Relaxed structures from a DFT study of a Si vacancy near the interface of SiO2 on 4H-SiC(1-100)

They can include metastable forms and reference structures, such as a clean host or a free molecule. Learned potentials proposed many of the starting structures, and made any amorphous part.

A periodic cell (C80H4O69Si111, charge -2), relaxed in r2SCAN:
264
Lattice="12.3112 0 0 0 10.0772 0 -0.1149 0.7693 25.09" pbc="T T T"
C 4.587 7.203 0.148
Si 7.575 5.122 0.21
Si 4.542 5.286 0.191
C 7.762 7.06 0.185
C 1.488 7.193 0.234
H 3.051 10.04 0.161
Si 1.481 5.303 0.305
Si 10.735 5.133 0.358
C 10.746 7.024 0.375
Si 6.163 7.785 1.04
Si 3.08 2.807 1.091
C 9.143 4.534 1.133
C 6.04 4.769 1.095
Si 3.068 7.781 1.116
C 6.178 9.667 1.14
Si 0.001 2.654 1.154
Si 9.165 2.683 1.227
C 12.303 4.541 1.167
C 3.024 4.693 1.176
Si 9.209 7.757 1.183
Si 12.282 7.768 1.176
C 3.056 9.643 1.187
C 9.203 9.637 1.17
C 12.241 9.644 1.194
Si 1.518 0.21 2.026
Si 4.638 0.245 1.978
C 1.55 2.099 2.026
Si 7.668 0.2 2.076
Si 10.717 0.198 2.084
C 4.453 2.091 2.053
C 10.779 2.09 2.072
C 7.829 1.991 2.189
Si 6.106 5.224 2.855
Si 9.17 5.208 2.907
Si 12.286 5.205 2.94
Si 3.055 5.261 2.935
C 6.153 7.144 2.876
C 9.207 7.109 2.946
C 12.29 7.109 2.942
C 3.061 7.153 2.915
Si 1.533 2.715 3.804
Si 4.607 2.737 3.764
Si 7.667 2.703 3.814
Si 10.747 2.705 3.829
C 1.516 4.607 3.84
C 4.585 4.622 3.817
C 7.645 4.599 3.808
C 10.731 4.597 3.816
Si 7.661 7.746 3.809
Si 10.745 7.741 3.822
Si 1.523 7.76 3.81
Si 4.617 7.777 3.771
C 1.509 9.647 3.818
C 4.601 9.659 3.798
C 7.674 9.618 3.855
C 10.74 9.63 3.853
Si 3.065 0.204 4.679
Si 6.133 0.196 4.688
Si 9.201 0.199 4.72
Si 12.286 0.196 4.707
C -0.015 2.092 4.715
C 3.058 2.098 4.707
C 6.124 2.089 4.7
C 9.226 2.093 4.759
Si 1.511 5.235 5.605
Si 4.592 5.24 5.574
Si 7.663 5.228 5.574
Si 10.738 5.231 5.586
C 1.516 7.131 5.607
C 4.601 7.137 5.578
C 7.674 7.119 5.6
C 10.749 7.123 5.61
Si 6.131 2.711 6.449
Si -0.028 2.714 6.478
Si 3.051 2.715 6.464
Si 9.223 2.715 6.501
C 3.055 4.607 6.502
C 6.122 4.6 6.471
C 9.21 4.604 6.493
C 12.272 4.605 6.501
Si -0.028 7.752 6.491
Si 3.064 7.755 6.472
Si 6.139 7.755 6.465
Si 9.209 7.751 6.483
C -0.026 9.639 6.498
C 3.051 9.643 6.478
C 6.136 9.642 6.484
C 9.219 9.639 6.508
C 4.594 2.087 7.336
Si 4.595 10.268 7.345
C 1.503 2.089 7.366
C 7.67 2.088 7.365
C 10.764 2.096 7.416
Si 1.512 10.272 7.365
Si 7.676 10.272 7.363
Si 10.755 10.274 7.389
Si 6.126 5.232 8.227
Si 3.056 5.231 8.276
Si 9.211 5.236 8.259
Si 12.264 5.233 8.275
C -0.035 7.127 8.291
C 3.064 7.127 8.274
C 6.147 7.124 8.25
C 9.215 7.129 8.275
Si 1.491 2.705 9.126
Si 4.597 2.711 9.077
Si 7.667 2.714 9.12
C 7.659 4.602 9.106
Si 4.625 7.74 9.138
Si 1.516 7.751 9.149
Si 7.678 7.755 9.149
C 4.599 9.624 9.127
Si 10.759 2.72 9.189
C 1.492 4.596 9.156
C 4.611 4.601 9.174
C 10.731 4.613 9.219
Si 10.734 7.756 9.181
C 1.504 9.637 9.159
C 7.683 9.64 9.151
C 10.76 9.644 9.182
C 3.056 2.054 9.921
C 6.112 2.077 9.968
C 9.2 2.086 10.032
Si 3.063 10.233 10.005
Si 6.132 10.269 9.993
Si 9.219 10.28 10.045
C -0.009 2.105 10.123
Si -0.02 10.277 10.083
Si 7.651 5.24 10.845
Si 1.485 5.241 10.916
C 1.52 7.132 10.938
C 4.666 7.119 10.935
C 7.683 7.139 10.945
Si 4.65 5.225 10.978
Si 10.72 5.263 11.018
C 10.715 7.156 11.001
Si 3.038 2.704 11.613
Si 6.071 2.681 11.714
Si 9.212 2.691 11.798
C 3.035 4.592 11.751
C 9.123 4.568 11.783
Si 3.112 7.701 11.776
Si -0.027 7.768 11.813
Si 6.176 7.806 11.833
C 3.075 9.573 11.799
C 6.14 9.68 11.769
C 9.223 9.698 11.845
Si -0.012 2.759 11.931
C 6.209 4.554 11.865
C -0.043 4.654 11.935
Si 9.178 7.821 11.878
C -0.018 9.631 11.889
C 4.518 2.095 12.597
C 7.605 2.12 12.639
C 1.614 2.054 12.656
C 10.737 2.092 12.726
Si 1.569 10.226 12.688
Si 4.593 10.28 12.654
Si 7.65 10.332 12.677
Si 10.762 10.295 12.793
O 8.7 4.946 13.16
O 3.281 6.93 13.236
O 12.243 7.109 13.321
Si 7.154 4.451 13.524
Si 2.99 5.338 13.452
O 6.384 7.499 13.469
O 8.977 7.567 13.517
Si 0.083 5.51 13.615
H 10.668 2.481 13.751
O 7.31 2.839 13.896
O 2.124 2.521 13.961
Si 3.768 2.777 14.127
H 4.625 9.826 14.061
O 1.564 5.249 14.202
O 1.718 9.725 14.226
O 7.612 9.724 14.197
O 4.003 4.405 14.333
Si 7.658 8.093 14.342
O 10.819 9.829 14.371
O 11.382 5.091 14.804
O 6.647 5.122 14.871
O 4.203 2.078 15.493
O 2.792 7.743 15.732
Si 1.756 8.999 15.663
O 7.651 7.81 15.937
Si 11.184 9.405 15.896
O 0.233 8.512 15.961
O 11.024 3.085 16.445
Si 11.329 4.675 16.367
Si 6.105 5.163 16.389
O 5.07 6.411 16.456
O 9.954 8.666 16.607
O 11.519 0.609 16.805
Si 3.98 7.528 16.83
O 2.274 10.094 16.755
Si 4.191 2.839 16.922
O 5.481 3.784 16.965
O 2.95 3.864 17.086
O 0.443 4.928 17.135
O 10.111 5.436 17.085
O 4.618 9.029 17.089
O 7.411 5.273 17.284
Si 8.505 8.341 17.253
Si 11.701 2.03 17.473
O 0.942 2.422 17.702
Si 3.58 10.145 17.73
Si 1.53 3.929 17.84
O 4.161 1.571 17.938
Si 8.795 5.517 18.032
O 7.772 9.622 17.974
O 3.231 7.105 18.205
O 8.686 7.13 18.351
O 11.04 2.149 18.93
O 8.893 4.335 19.149
O 3.181 9.583 19.195
O 1.808 4.336 19.37
Si 8.02 10.181 19.523
Si 3.343 8 19.563
O 9.6 9.782 19.613
O 7.892 1.766 19.787
O 4.847 7.76 20.08
Si 8.555 3.23 20.338
O 11.718 8.161 20.308
Si 11.29 2.156 20.539
O 2.101 7.582 20.475
O 7.019 9.286 20.482
Si 10.687 9.361 20.739
Si 1.212 4.348 20.882
O 0.208 3.083 21.004
O 0.377 5.739 21.041
O 11.553 10.71 21.024
O 9.911 2.775 21.101
Si 0.615 7.346 21.074
Si 6.107 8.025 21.072
O 6.943 6.638 21.203
O 7.781 4.164 21.432
O 2.444 4.173 21.932
O 9.697 8.946 21.927
Si 7.794 5.63 22.179
O 9.24 6.412 22.323
O 5.431 8.233 22.503
O 0.597 7.92 22.561
Si 9.373 7.871 23.067
O 2.924 8.94 23.087
Si 2.755 4.534 23.495
Si 1.405 8.798 23.648
Si 4.469 8.902 23.614
O 7.308 5.467 23.709
O 0.76 10.309 23.676
O 5.006 10.414 23.696
O 4.084 5.457 23.75
O 7.643 0.902 23.856
O 10.489 0.861 23.882
O 1.454 5.453 23.881
O 7.992 8.22 23.874
H 10.683 5.488 24.037
O 10.649 8.106 24.041
Si 6.116 1.242 24.518
O 2.802 3.281 24.547
Si 11.97 1.039 24.565
Si 9.047 1.208 24.596
O 5.76 2.749 24.599
O -0.091 2.657 24.761
O 9.128 2.828 24.811

A periodic cell (C80H4O69Si111, charge -2), relaxed in r2SCAN:
264
Lattice="12.3112 0 0 0 10.0772 0 -0.1149 0.7693 25.09" pbc="T T T"
C 4.587 7.296 0.137
H 3.054 0.027 0.172
Si 6.89 3.384 0.229
Si 4.541 5.377 0.152
C 1.516 7.24 0.224
C 7.739 7.31 0.225
Si 1.504 5.346 0.316
Si 10.765 5.168 0.383
C 10.757 7.068 0.375
C 6.016 4.769 1.023
Si 3.112 2.851 1.139
Si 3.069 7.845 1.126
Si 6.136 7.825 1.061
Si 0.045 2.712 1.161
Si 9.328 2.779 1.237
C 0.044 4.596 1.177
C 9.288 4.556 1.182
C 3.049 4.756 1.165
Si 9.26 7.808 1.218
Si 12.304 7.813 1.155
C 3.07 9.699 1.193
C 6.183 9.74 1.15
C 9.246 9.708 1.191
C 12.279 9.686 1.187
C 7.749 2.202 1.942
Si 1.54 0.272 2.033
Si 4.616 0.337 2.012
Si 7.689 0.321 2.034
C 1.567 2.156 2.024
Si 10.778 0.24 2.098
C 4.488 2.145 2.053
C 10.85 2.109 2.082
Si 6.138 5.277 2.791
Si 9.21 5.244 2.854
Si -0.001 5.251 2.942
Si 3.079 5.312 2.929
C -0.006 7.159 2.926
C 3.071 7.207 2.912
C 6.149 7.196 2.857
C 9.225 7.162 2.953
Si 4.605 2.778 3.735
Si 7.66 2.786 3.705
Si 1.553 2.764 3.805
Si 10.781 2.767 3.82
C 1.543 4.657 3.84
C 4.612 4.676 3.794
C 7.661 4.665 3.762
C 10.765 4.653 3.833
Si 1.533 7.81 3.804
Si 4.622 7.827 3.773
Si 7.675 7.811 3.777
Si 10.766 7.784 3.823
C 1.527 9.698 3.819
C 4.618 9.706 3.8
C 7.692 9.71 3.812
C 10.768 9.671 3.857
Si -0.003 0.244 4.711
Si 3.08 0.259 4.681
Si 6.148 0.262 4.671
Si 9.222 0.253 4.699
C 0.003 2.139 4.716
C 3.071 2.149 4.714
C 6.148 2.149 4.653
C 9.214 2.146 4.677
Si 7.674 5.28 5.533
Si 1.529 5.278 5.603
Si 4.608 5.282 5.553
Si 10.762 5.274 5.583
C 1.528 7.175 5.601
C 4.61 7.181 5.571
C 7.682 7.18 5.57
C 10.768 7.167 5.607
Si 6.149 2.759 6.413
Si 9.22 2.759 6.448
C 6.141 4.647 6.448
Si 6.149 7.801 6.448
Si -0.012 2.758 6.474
Si 3.062 2.76 6.46
C -0.018 4.647 6.505
C 9.217 4.649 6.465
C 3.073 4.651 6.496
Si -0.013 7.793 6.488
Si 3.075 7.796 6.467
Si 9.222 7.796 6.463
C -0.01 9.68 6.497
C 3.064 9.684 6.476
C 6.151 9.689 6.465
C 9.23 9.686 6.487
Si 4.609 0.234 7.333
Si 7.688 0.238 7.347
C 4.614 2.129 7.316
C 7.682 2.13 7.339
Si 1.526 0.234 7.365
Si 10.765 0.238 7.375
C 1.515 2.128 7.368
C 10.762 2.138 7.384
Si 6.139 5.268 8.208
Si 9.22 5.271 8.237
C 6.158 7.162 8.232
Si -0.031 5.268 8.273
Si 3.069 5.267 8.269
C -0.021 7.162 8.287
C 3.072 7.162 8.269
C 9.225 7.166 8.255
Si 1.502 2.737 9.123
Si 4.612 2.745 9.062
Si 7.678 2.747 9.1
C 7.67 4.635 9.089
Si 1.526 7.782 9.149
Si 4.635 7.772 9.126
Si 7.689 7.788 9.13
C 4.612 9.657 9.116
C 7.695 9.675 9.135
Si 10.762 2.752 9.166
C 1.505 4.628 9.156
C 4.625 4.634 9.162
C 10.739 4.644 9.205
Si 10.744 7.788 9.166
C 1.516 9.668 9.159
C 10.77 9.677 9.171
C 3.072 2.084 9.913
C 6.125 2.106 9.955
C 9.208 2.116 10.016
Si 3.076 10.263 10
Si 6.144 10.3 9.981
Si 9.229 10.31 10.033
C -0.005 2.132 10.107
Si -0.011 10.304 10.078
Si 7.66 5.265 10.83
Si 1.496 5.265 10.916
C 4.675 7.144 10.922
C 1.528 7.156 10.941
C 7.692 7.165 10.924
Si 4.66 5.25 10.967
Si 10.727 5.287 11.007
C 10.723 7.18 10.985
Si 3.048 2.726 11.608
Si 6.079 2.702 11.703
C 3.047 4.614 11.749
Si 9.219 2.712 11.785
C 9.13 4.59 11.774
Si 3.124 7.724 11.771
Si -0.025 7.783 11.814
Si 6.185 7.828 11.813
C 3.087 9.596 11.796
C 6.151 9.703 11.757
C 9.232 9.721 11.833
Si -0.01 2.776 11.916
C 6.219 4.576 11.851
C -0.038 4.671 11.929
Si 9.188 7.844 11.856
C -0.009 9.648 11.892
C 1.617 2.071 12.643
C 4.526 2.117 12.6
C 7.613 2.136 12.629
Si 4.606 10.302 12.648
C 10.742 2.109 12.718
Si 1.581 10.242 12.692
Si 7.66 10.347 12.67
Si 10.768 10.311 12.791
O 8.704 4.965 13.153
O 3.299 6.95 13.231
O 12.219 7.112 13.32
O 6.392 7.506 13.445
Si 7.158 4.466 13.507
Si 2.998 5.359 13.45
O 8.989 7.578 13.493
Si 0.08 5.513 13.617
H 10.673 2.504 13.741
O 2.115 2.55 13.948
O 7.32 2.856 13.884
Si 3.759 2.791 14.13
H 4.647 9.844 14.054
O 1.569 5.281 14.196
O 1.742 9.738 14.234
O 7.621 9.724 14.188
O 3.993 4.418 14.348
Si 7.666 8.091 14.317
O 10.819 9.832 14.37
O 11.403 5.049 14.818
O 6.623 5.124 14.85
O 4.149 2.068 15.499
O 2.801 7.72 15.734
Si 1.769 8.982 15.661
O 7.658 7.765 15.904
O 0.243 8.489 15.935
Si 11.184 9.369 15.884
Si 11.342 4.619 16.379
Si 6.097 5.122 16.371
O 11.026 3.032 16.487
O 5.068 6.371 16.477
O 9.964 8.599 16.589
O 11.508 0.551 16.826
Si 3.978 7.489 16.841
O 2.28 10.045 16.79
Si 4.181 2.798 16.942
O 5.476 3.741 16.946
O 10.122 5.372 17.105
O 4.629 8.98 17.111
O 2.956 3.825 17.182
O 0.451 4.873 17.153
O 7.42 5.205 17.244
Si 8.512 8.266 17.227
Si 11.697 1.964 17.509
O 0.938 2.363 17.728
Si 3.594 10.091 17.758
O 4.18 1.519 17.946
Si 1.512 3.872 17.89
O 7.767 9.541 17.944
Si 8.787 5.437 18.023
O 3.223 7.063 18.213
O 8.673 7.055 18.333
O 11.053 2.033 18.978
O 8.846 4.24 19.135
O 3.219 9.521 19.23
O 1.72 4.27 19.433
Si 7.966 10.056 19.506
Si 3.305 7.927 19.59
O 9.541 9.676 19.653
O 7.828 1.643 19.767
O 4.756 7.603 20.207
Si 8.481 3.119 20.307
O 2.012 7.533 20.444
O 11.623 8.058 20.401
O 6.977 9.102 20.425
Si 11.228 2.051 20.597
Si 10.567 9.236 20.822
Si 1.141 4.271 20.952
O 9.832 2.691 21.095
O 0.14 2.993 21.083
O 0.332 5.677 21.138
Si 0.567 7.286 21.128
Si 6.053 7.91 21.139
O 11.413 10.602 21.129
O 7.643 4.004 21.383
O 6.77 6.483 21.462
O 9.506 8.706 21.923
O 2.403 4.118 21.976
Si 7.615 5.352 22.343
O 9.051 6.173 22.503
O 5.464 8.424 22.527
O 0.619 7.93 22.591
Si 9.256 7.661 23.125
O 2.942 9.042 23.071
Si 2.751 4.556 23.513
Si 1.428 8.844 23.646
Si 4.47 9.036 23.627
O 4.083 5.505 23.717
O 0.784 10.353 23.662
O 4.999 10.59 23.72
O 7.167 4.901 23.815
O 7.703 0.887 23.888
O 10.538 0.883 23.875
O 1.462 5.477 23.895
O 7.828 7.906 23.987
O 10.506 8.13 24.038
H 10.799 5.565 24.051
Si 12.018 1.091 24.57
Si 6.206 1.213 24.564
Si 9.128 1.242 24.62
O 6.058 2.823 24.606
O 2.89 3.317 24.571
O -0.054 2.707 24.758
O 9.189 2.864 24.805

A periodic cell (C80H4O69Si111, charge -2), relaxed in r2SCAN:
264
Lattice="12.3112 0 0 0 10.0772 0 -0.1149 0.7693 25.09" pbc="T T T"
C 4.565 7.231 0.142
Si 7.569 5.16 0.228
Si 4.566 5.288 0.188
C 7.767 7.077 0.186
C 1.461 7.172 0.24
H 3.031 10.001 0.233
Si 1.463 5.284 0.301
Si 10.711 5.126 0.368
C 10.73 7.02 0.384
O 5.485 1.96 0.488
Si 3.019 2.752 1.03
C 6.051 4.801 1.075
Si 3.034 7.726 1.132
Si 6.152 7.698 1.088
Si 12.285 2.635 1.159
C 9.134 4.547 1.165
C 12.29 4.524 1.163
C 3.023 4.653 1.152
Si 12.258 7.75 1.192
Si 9.197 7.757 1.2
C 2.988 9.567 1.24
C 9.155 9.635 1.2
C 12.188 9.626 1.202
Si 9.147 2.697 1.299
C 6.141 9.561 1.314
C 4.579 1.933 1.708
Si 1.465 0.177 2.04
C 1.541 2.069 2.002
Si 4.549 0.081 2.079
Si 10.683 0.195 2.108
C 10.778 2.082 2.095
Si 7.666 0.196 2.17
C 7.802 1.974 2.195
Si 6.126 5.196 2.824
Si 3.062 5.211 2.92
Si 9.171 5.201 2.926
Si 12.282 5.181 2.941
C 3.057 7.103 2.927
C 6.151 7.108 2.924
C 9.205 7.102 2.963
C 12.283 7.086 2.952
Si 4.705 2.684 3.633
Si 1.541 2.686 3.782
Si 7.693 2.671 3.805
Si 10.754 2.687 3.846
C 1.519 4.574 3.83
C 4.604 4.567 3.776
C 7.655 4.574 3.817
C 10.737 4.58 3.829
Si 1.516 7.725 3.817
Si 4.615 7.718 3.8
Si 7.659 7.721 3.838
Si 10.739 7.724 3.837
C 1.489 9.615 3.83
C 4.575 9.603 3.864
C 7.677 9.585 3.914
C 10.729 9.611 3.87
C 3.109 2.062 4.613
Si 3.043 0.17 4.694
Si 6.133 0.163 4.716
Si 12.277 0.172 4.721
C 0.002 2.067 4.715
C 6.144 2.052 4.687
Si 9.203 0.183 4.753
C 9.241 2.072 4.782
Si 1.515 5.203 5.598
Si 4.603 5.187 5.551
Si 7.67 5.198 5.576
Si 10.743 5.208 5.594
C 1.515 7.1 5.613
C 4.6 7.088 5.591
C 7.679 7.088 5.622
C 10.75 7.101 5.622
Si 3.079 2.683 6.411
Si 6.137 2.681 6.436
Si -0.016 2.689 6.476
Si 9.233 2.692 6.511
C 3.064 4.571 6.482
C 6.127 4.567 6.467
C 9.217 4.581 6.502
C 12.28 4.58 6.502
Si -0.028 7.727 6.498
Si 3.065 7.72 6.476
Si 6.141 7.719 6.475
Si 9.212 7.727 6.498
C -0.027 9.614 6.509
C 3.045 9.614 6.489
C 6.133 9.609 6.502
C 9.223 9.614 6.532
C 1.527 2.063 7.341
C 4.6 2.058 7.322
C 7.673 2.062 7.365
C 10.778 2.073 7.424
Si 1.512 10.246 7.369
Si 4.593 10.241 7.351
Si 7.677 10.246 7.375
Si 10.758 10.252 7.403
Si 6.129 5.204 8.223
Si 3.063 5.202 8.263
Si 9.216 5.214 8.263
Si 12.27 5.21 8.275
C -0.032 7.104 8.298
C 3.066 7.099 8.276
C 6.149 7.097 8.259
C 9.219 7.106 8.289
Si 1.506 2.682 9.109
Si 4.601 2.687 9.066
Si 7.67 2.692 9.117
C 1.5 4.572 9.149
C 7.661 4.58 9.106
Si 4.626 7.715 9.142
C 4.599 9.599 9.132
Si 10.768 2.7 9.191
C 4.614 4.577 9.169
C 10.738 4.592 9.222
Si 1.52 7.728 9.15
Si 7.681 7.732 9.157
Si 10.737 7.735 9.19
C 1.507 9.616 9.164
C 7.685 9.618 9.161
C 10.765 9.623 9.193
C 3.063 2.032 9.917
C 6.115 2.056 9.964
C 9.205 2.066 10.031
Si 3.066 10.212 10.007
Si 6.133 10.249 9.996
C 0.005 2.085 10.115
Si -0.015 10.258 10.086
Si 9.223 10.26 10.05
Si 7.654 5.222 10.844
Si 1.492 5.222 10.909
C 1.524 7.114 10.938
C 4.668 7.1 10.941
Si 4.653 5.206 10.974
Si 10.725 5.246 11.018
C 7.686 7.12 10.954
C 10.718 7.139 11.011
Si 3.043 2.687 11.607
Si 6.074 2.665 11.708
C 3.039 4.575 11.748
Si 9.216 2.677 11.794
C 9.128 4.552 11.781
Si 3.114 7.684 11.779
Si -0.022 7.753 11.814
Si 6.178 7.789 11.838
C 3.079 9.556 11.803
C 6.142 9.664 11.772
C 9.226 9.682 11.85
Si -0.002 2.743 11.923
C 6.211 4.538 11.863
C -0.035 4.638 11.929
Si 9.18 7.804 11.887
C -0.014 9.615 11.892
C 4.523 2.079 12.594
C 7.609 2.109 12.636
C 1.621 2.039 12.654
C 10.744 2.08 12.717
Si 1.573 10.212 12.687
Si 4.596 10.265 12.655
Si 7.653 10.321 12.675
Si 10.767 10.284 12.79
O 8.701 4.936 13.157
O 3.277 6.917 13.244
O -0.052 7.098 13.324
Si 2.991 5.322 13.449
Si 7.156 4.439 13.521
O 6.383 7.493 13.477
O 8.976 7.559 13.529
Si 0.09 5.495 13.605
H 10.678 2.471 13.742
O 7.313 2.828 13.893
O 2.135 2.504 13.96
Si 3.778 2.766 14.12
H 4.626 9.818 14.065
O 1.566 5.226 14.202
O 1.717 9.713 14.225
O 7.612 9.724 14.198
O 4.012 4.396 14.326
Si 7.655 8.094 14.346
O 10.823 9.832 14.372
O 11.372 5.085 14.782
O 6.656 5.118 14.87
O 4.222 2.087 15.495
Si 1.753 9.016 15.674
O 2.781 7.756 15.77
O 7.644 7.835 15.947
Si 11.18 9.433 15.902
O 0.229 8.542 15.987
Si 11.31 4.708 16.351
Si 6.105 5.19 16.382
O 5.076 6.445 16.435
O 10.983 3.126 16.463
O 9.947 8.702 16.614
O 2.275 10.132 16.742
O 11.501 0.648 16.801
Si 3.995 7.56 16.843
Si 4.186 2.869 16.912
O 5.469 3.823 16.972
O 2.933 3.882 17.053
O 0.428 4.96 17.111
O 10.102 5.504 17.053
O 4.622 9.068 17.086
O 7.404 5.31 17.285
Si 8.495 8.389 17.254
Si 11.674 2.068 17.476
O 0.917 2.457 17.694
Si 3.579 10.186 17.718
Si 1.516 3.961 17.812
O 4.155 1.612 17.939
Si 8.795 5.575 18.012
O 7.774 9.683 17.967
O 3.299 7.134 18.244
O 8.673 7.18 18.356
O 11.019 2.187 18.936
O 8.92 4.401 19.133
O 3.17 9.632 19.183
O 1.802 4.381 19.337
Si 8.022 10.261 19.509
Si 3.342 8.061 19.583
O 9.596 9.849 19.618
O 7.894 1.849 19.773
O 4.813 7.861 20.192
Si 8.554 3.317 20.324
O 11.703 8.229 20.327
Si 11.273 2.22 20.542
O 2.076 7.643 20.458
O 7.016 9.389 20.477
Si 1.203 4.404 20.846
Si 10.675 9.431 20.753
O 11.534 0.704 21.047
O 0.202 3.141 20.986
O 0.359 5.788 20.998
O 9.899 2.857 21.106
Si 0.6 7.392 21.066
Si 6.086 8.186 21.143
O 6.871 6.776 21.328
O 7.761 4.275 21.391
O 2.444 4.237 21.889
O 9.688 9.026 21.943
Si 7.771 5.717 22.199
O 9.21 6.502 22.341
O 0.617 7.917 22.567
O 5.457 8.607 22.551
Si 9.367 7.957 23.09
O 2.89 9.068 23.137
Si 2.735 4.57 23.462
O 4.091 5.447 23.735
O 7.31 5.464 23.72
Si 1.368 8.819 23.671
Si 4.423 9.08 23.7
O 0.642 10.292 23.677
O 10.352 0.876 23.916
O 1.434 5.468 23.863
O 8.006 8.38 23.903
O 4.837 10.657 23.935
H 10.648 5.49 24.042
O 7.391 1.272 24.111
O 10.66 8.123 24.051
O 2.769 3.277 24.471
Si 11.864 1.026 24.576
Si 8.947 1.295 24.689
O 12.162 2.635 24.764
Si 5.942 1.288 24.921
O 9.161 2.9 24.857
